La2Mo2N5 [P4/mmm] by r2SCAN meta-GGA → absorption of a small sphere in water (400 to 700 nm) 15 μm²/μm³, absorption of a small sphere in water (700 to 1350 nm) 8.9 μm²/μm³
V5W4Zn [P4/mmm] by r2SCAN meta-GGA → absorption of a small sphere in water (400 to 700 nm) 11 μm²/μm³, absorption of a small sphere in water (700 to 1350 nm) 3.9 μm²/μm³
YRuRh [Imma] by r2SCAN meta-GGA → absorption of a small sphere in water (400 to 700 nm) 12 μm²/μm³, absorption of a small sphere in water (700 to 1350 nm) 3.0 μm²/μm³
BaPt5Sn3 [Cmcm] by r2SCAN meta-GGA → absorption of a small sphere in water (400 to 700 nm) 21 μm²/μm³, absorption of a small sphere in water (700 to 1350 nm) 5.8 μm²/μm³
HfZnAl4 [Cmmm] by r2SCAN meta-GGA → absorption of a small sphere in water (400 to 700 nm) 7.7 μm²/μm³, absorption of a small sphere in water (700 to 1350 nm) 3.1 μm²/μm³
RuRh2Pd2 [P-3m1] by r2SCAN meta-GGA → absorption of a small sphere in water (400 to 700 nm) 7.5 μm²/μm³, absorption of a small sphere in water (700 to 1350 nm) 1.5 μm²/μm³
RhIrGa2 [Fm-3m] by r2SCAN meta-GGA → absorption of a small sphere in water (400 to 700 nm) 15 μm²/μm³, absorption of a small sphere in water (700 to 1350 nm) 7.0 μm²/μm³
CaRu6As4 [P-6m2] by r2SCAN meta-GGA → absorption of a small sphere in water (400 to 700 nm) 13 μm²/μm³, absorption of a small sphere in water (700 to 1350 nm) 5.1 μm²/μm³
LiWPt6 [P4/mmm] by r2SCAN meta-GGA → absorption of a small sphere in water (400 to 700 nm) 7.4 μm²/μm³, absorption of a small sphere in water (700 to 1350 nm) 2.8 μm²/μm³
Ti6PdPt [Pm-3] by r2SCAN meta-GGA → absorption of a small sphere in water (400 to 700 nm) 18 μm²/μm³, absorption of a small sphere in water (700 to 1350 nm) 3.2 μm²/μm³
Cu5GaGe [Cmcm] by r2SCAN meta-GGA → absorption of a small sphere in water (400 to 700 nm) 19 μm²/μm³, absorption of a small sphere in water (700 to 1350 nm) 4.0 μm²/μm³
Mg3In [Pmmm] by r2SCAN meta-GGA → absorption of a small sphere in water (400 to 700 nm) 5.6 μm²/μm³, absorption of a small sphere in water (700 to 1350 nm) 1.8 μm²/μm³
Pd8AuAl2 [Immm] by r2SCAN meta-GGA → absorption of a small sphere in water (400 to 700 nm) 18 μm²/μm³, absorption of a small sphere in water (700 to 1350 nm) 4.5 μm²/μm³
Hf2Co3Ru [R-3m] by r2SCAN meta-GGA → absorption of a small sphere in water (400 to 700 nm) 11 μm²/μm³, absorption of a small sphere in water (700 to 1350 nm) 3.7 μm²/μm³
Sn3Ge2Te6 [R-3m] by r2SCAN+rVV10 → absorption of a small sphere in water (400 to 700 nm) 8.5 μm²/μm³, absorption of a small sphere in water (700 to 1350 nm) 3.1 μm²/μm³
BaLaCu2As2 [P-3m1] by r2SCAN meta-GGA → absorption of a small sphere in water (400 to 700 nm) 14 μm²/μm³, absorption of a small sphere in water (700 to 1350 nm) 2.0 μm²/μm³